Computed values

Crystal & Symmetry & Method & Formation energy per atom [eV atom⁻¹] \\
\hline
SrTe3 & P-421m & r2SCAN+rVV10 & -0.95 \\